Simulation summary

CsYP2Se4S3 (C2, No. 5)
functional: r²SCAN+rVV10
principal component of the electric field gradient at the cesium site: 4.38 ×10²¹ V/m²
ηQ(Cs): 0.81
abs(CQ) for Cs: 0.364 MHz
highest-frequency Cs NQR line: 0.072 MHz
principal component of the electric field gradient at the yttrium site: 1.63 ×10²¹ V/m²
ηQ(Y): 0.23

Y5NiBi2 (Pnma, No. 62)
functional: r²SCAN+rVV10
principal component of the electric field gradient at the nickel site: -3.19 ×10²¹ V/m²
ηQ(Ni): 0.18
abs(CQ) for Ni: 12.5 MHz
highest-frequency Ni NQR line: 6.29 MHz
principal component of the electric field gradient at the bismuth site: -14.0 ×10²¹ V/m²
ηQ(Bi): 0.74

BaYGa2 (P4/mmm, No. 123)
functional: DFT-r2SCAN
principal component of the electric field gradient at the barium site: -8.53 ×10²¹ V/m²
ηQ(Ba): 0.00
abs(CQ) for Ba: 48.7 MHz
highest-frequency Ba NQR line: 24.3 MHz
principal component of the electric field gradient at the yttrium site: 8.51 ×10²¹ V/m²
ηQ(Y): 0.00

ZrGe (Cmcm)
functional: DFT-r2SCAN
principal component of the electric field gradient at the zirconium site: -1.40 ×10²¹ V/m²
ηQ(Zr): 0.41
abs(CQ) for Zr: 5.95 MHz
highest-frequency Zr NQR line: 1.73 MHz
principal component of the electric field gradient at the germanium site: -6.83 ×10²¹ V/m²
ηQ(Ge): 0.37

SrAg2ThBr8 (P-1, No. 2)
functional: r²SCAN+rVV10
principal component of the electric field gradient at the silver site: -9.90 ×10²¹ V/m²
ηQ(Ag): 0.49
principal component of the electric field gradient at the strontium site: 4.55 ×10²¹ V/m²
ηQ(Sr): 0.86
abs(CQ) for Sr: 33.5 MHz
highest-frequency Sr NQR line: 5.24 MHz

SrLa4Al4TiO15 (Pmma, No. 51)
functional: DFT-r2SCAN
principal component of the electric field gradient at the strontium site: 1.11 ×10²¹ V/m²
ηQ(Sr): 0.29
abs(CQ) for Sr: 8.16 MHz
highest-frequency Sr NQR line: 1.35 MHz
principal component of the electric field gradient at the titanium site: 1.50 ×10²¹ V/m²
ηQ(Ti): 0.71

LaRhGe (P21/c, No. 14)
functional: DFT-r2SCAN
principal component of the electric field gradient at the germanium site: -10.7 ×10²¹ V/m²
ηQ(Ge): 0.95
abs(CQ) for Ge: 50.6 MHz
highest-frequency Ge NQR line: 7.78 MHz

Ti2GaSi (Amm2, No. 38)
functional: DFT-r2SCAN
principal component of the electric field gradient at the gallium site: -2.00 ×10²¹ V/m²
ηQ(Ga): 0.55
abs(CQ) for Ga: 8.29 MHz
highest-frequency Ga NQR line: 4.35 MHz
principal component of the electric field gradient at the silicon site: -0.96 ×10²¹ V/m²
ηQ(Si): 0.05

Sm3AgSiS7 (P63, No. 173)
functional: DFT-r2SCAN
principal component of the electric field gradient at the silver site: 17.1 ×10²¹ V/m²
ηQ(Ag): 0.00
principal component of the electric field gradient at the silicon site: -1.06 ×10²¹ V/m²
ηQ(Si): 0.00

Hf3NbAl8 (R3m)
functional: DFT-r2SCAN
principal component of the electric field gradient at the niobium site: 0.24 ×10²¹ V/m²
ηQ(Nb): 0.00
abs(CQ) for Nb: 1.86 MHz
highest-frequency Nb NQR line: 0.310 MHz

NaCaHCl2 (P4/nmm, No. 129)
functional: DFT-r2SCAN
principal component of the electric field gradient at the sodium site: 0.45 ×10²¹ V/m²
ηQ(Na): 0.00
abs(CQ) for Na: 1.12 MHz
highest-frequency Na NQR line: 0.562 MHz
principal component of the electric field gradient at the calcium site: 1.48 ×10²¹ V/m²
ηQ(Ca): 0.00

C10H12N2O4Zn (P2/c, No. 13)
functional: r²SCAN+rVV10
principal component of the electric field gradient at the nitrogen site: -6.09 ×10²¹ V/m²
ηQ(N): 0.41
abs(CQ) for N: 3.01 MHz
highest-frequency N NQR line: 2.57 MHz
principal component of the electric field gradient at the zinc site: -4.22 ×10²¹ V/m²
ηQ(Zn): 0.62

Ni5RuRh6 (Cmmm)
functional: DFT-r2SCAN
principal component of the electric field gradient at the ruthenium site: -0.61 ×10²¹ V/m²
ηQ(Ru): 0.78
abs(CQ) for Ru: 6.82 MHz
highest-frequency Ru NQR line: 1.87 MHz

Ti4ZnGa5 (P4/m, No. 83)
functional: DFT-r2SCAN
principal component of the electric field gradient at the titanium site: 2.52 ×10²¹ V/m²
ηQ(Ti): 0.88
abs(CQ) for Ti: 15.0 MHz
highest-frequency Ti NQR line: 2.95 MHz
principal component of the electric field gradient at the zinc site: -5.20 ×10²¹ V/m²
ηQ(Zn): 0.00

SiBr2F10 (P21/c)
functional: r²SCAN+rVV10
principal component of the electric field gradient at the silicon site: -4.32 ×10²¹ V/m²
ηQ(Si): 0.07
principal component of the electric field gradient at the bromine site: -158 ×10²¹ V/m²
ηQ(Br): 0.14
abs(CQ) for Br: 1180 MHz
highest-frequency Br NQR line: 592 MHz

ScPd7Te2 (I4/mmm, No. 139)
functional: DFT-r2SCAN
principal component of the electric field gradient at the scandium site: 0.12 ×10²¹ V/m²
ηQ(Sc): 0.00
abs(CQ) for Sc: 0.664 MHz
highest-frequency Sc NQR line: 0.142 MHz
principal component of the electric field gradient at the tellurium site: 1.69 ×10²¹ V/m²
ηQ(Te): 0.00